Formula & Symmetry & Case & Theory & Remark & Work function [eV] \\
\hline
IrPd2Zn5 & I4/mmm & (100) surface, 7.8 Å film & DFT-PBEsol & - & 4.56 \\
NbCoAl & Pnma & (100) surface, 12.1 Å film & N12 & - & 3.98 \\
AgCuO2 & P21/c & (010) surface, 4.9 Å film & r²SCAN+D4+SOC & - & 5.15 \\
YCuP & P-6m2 & (11-20) surface plane, 11.7 Å film & DFT-PBEsol & - & 3.87 \\
Sc2Ni6Si & - & (100) film, about 8 Å thick (on the ordered crystal's own axes), with Pt for the outermost Ni & DFT-PBEsol & - & 4.62 \\
TiV3 & Cmcm & (001) surface, 10.5 Å film & DFT-r2SCAN & - & 4.57 \\
AmP & Fm-3m & (110) surface plane, 10.0 Å film & HSEsol & - & 3.43 \\
Na₃CrO₄ & - & slab cut parallel to the (100) plane, about 10 Å thick (on the ordered crystal's own axes), with S for the outermost O & DFT-PBEsol & - & 4.34 \\
Hf₅MnRh₄ & P4/mmm & (110) surface plane, 4.5 Å film & DFT-r2SCAN & doubtful & 3.93 \\
Hf₅MoRu₄ & P4/mmm & (101) surface plane, 12.6 Å film & DFT-PBEsol & - & 3.81 \\
SrCu₂In₅ & C2/m & (010) surface plane, 7.8 Å film & DFT-HSE06 & - & 3.99 \\
Y₂Sc₃ & I4/mmm & (110) surface plane, 9.5 Å film & AM05 & - & 2.12 \\
ScRh₄Ga₃ & R-3m & (10-10) surface plane, 3.7 Å film & DFT-PBEsol & - & 4.40 \\
NbRh2Al & - & (110) film, about 8 Å thick, with Cd for the outermost Al & optB88-vdW & - & 4.75 \\
MnS2 & - & Fe substituting for Mn in a sheet, 8.33% Fe & DFT (LDA) & - & 5.78 \\
Zr₃NbAl₂C₂ & P3m1 & (11-20) surface plane, 8.1 Å film & DFT-HSE06 & - & 2.90 \\
V₂W₅ & C2/m & (001) surface plane, 13.7 Å film & r²SCAN+SOC & - & 3.96 \\
Zr₃Co₂PdAl₃ & P-62m & (10-10) surface plane, 18.0 Å film & r²SCAN+rVV10 & - & 3.90 \\
Mn₄AlC₂As & P-6m2 & (11-20) surface plane, 5.8 Å film & DFT-r2SCAN & doubtful & 4.38 \\
Sc4Pd2Ag & - & (0001) film, about 15 Å thick (on the ordered crystal's own axes) & DFT-r2SCAN & - & 2.72 \\
HfTiMoNi & P4mm & (110) surface plane, 6.7 Å film & optPBE-vdW & - & 4.40 \\
Ti₃TaRu₂ & P4/mmm & (110) surface plane, 6.5 Å film & DFT-HSE06 & - & 4.46 \\
W₂Mo & I4/mmm & (101) surface plane, 11.9 Å film & DFT (LDA) & - & 4.38 \\
Ag₇Cu₂ & C2/m & (100) surface plane, 4.3 Å film & DFT-HSE06 & - & 4.33 \\
ordered W₀.₅Mo₀.₅Si & P4mm & (110) surface plane, 8.9 Å film & optB86b-vdW & - & 4.66 \\
La₃PtTe₂ & - & slab cut parallel to the (100) plane, about 9 Å thick (on the ordered crystal's own axes) & DFT-HSE06 & doubtful: this k-mesh is coarse for a metal & 2.97 \\
HfIrIn & P-62m & (10-10) surface, 15.5 Å film & r²SCAN+SOC & - & 4.26 \\
Y₂Sc₄Sn₃O₂ & I4/mmm & (101) surface plane, 4.3 Å film & r²SCAN+D3(BJ) & - & 2.90 \\
VW₂Si₆ & I4/mmm & (110) surface plane, 9.0 Å film & DFT-HSE06 & - & 4.29 \\
Ta₃V₂C₅ & - & slab cut parallel to the (100) plane, about 9 Å thick ({211} on the underlying cubic axes) & DFT (LDA) & - & 4.47 \\
Ti4Mo3 & Cm & (010) surface, 4.7 Å film & DFT-PBEsol & - & 3.60 \\
Mo₄ReS₉Te & Cm & two-dimensional crystal, 2 layers & DFT-r2SCAN & doubtful & 4.00 \\